SevenNet-l3i5 (machine-learned potential) run on Sr4Ni3PdIn4 in Pm finished: energy of mixing from SrPdIn and SrNiIn in the Pnma structure = -3.704 meV/atom